Calculated properties

When BaCuCrTe3 (010) (space group P21/m, No. 11) (10.5 Å thick film) is calculated with r²SCAN+rVV10, the work function is 4.10 eV.